DFT results

Compound; Symmetry; Theory; Result
ZnSe; R3m; r²SCAN; "mean Bader basin volume V_Bader of Zn 14.6 Å^3; mean Bader basin volume V_Bader of Se 30.9 Å^3"
K2USnTe4; P2/m; r²SCAN+rVV10; "occupied Sn 5s band center relative to the valence band maximum -5.47 eV; n(Sn 5p) per atom summed over filled states 1.8; n(Te 5s) per atom summed over filled states 1.7; occupied Te 5s band center relative to the valence band maximum -10.51 eV; n(Te 5p) per atom summed over filled states 4.6; occupied Te 5p band center relative to the valence band maximum -1.99 eV"
AgV4S8; F-43m; r²SCAN; "interband contribution to ε_2 at 3 eV 8.2; interband contribution to ε_2 at 5 eV 7.9"
KPr(SeO4)2; P21/c; r²SCAN shifted to the HSE06 gap; "static index of refraction (electronic only) 1.73; ε_∞ 2.98; n at 589 nm 1.75; birefringence Δn at long wavelengths 0.055; birefringence value (Δn) at λ = 589 nm 0.057; Abbe number V_d 53"
SrGa2P2; P21/c; r²SCAN shifted to the HSE06 gap; "static index of refraction (electronic only) 3.20; ε_∞ 10.3; n at 589 nm 3.93; birefringence Δn at long wavelengths 0.225; birefringence value (Δn) at λ = 589 nm 0.611; optical absorption edge at 1 μm⁻¹ (direct transitions only) 2.04 eV"
NiMn2Te4; Fd-3m; r²SCAN; enthalpy of formation -0.38 eV per atom
Mn2Pd3Au4; C2/m; r²SCAN; N(E_F) 0.28 per eV per atom
Sr2MnScO6; Fm-3m; r²SCAN+U; "Re ε_r at 633 nm wavelength 3.5; ε_2 at 633 nm 0.13"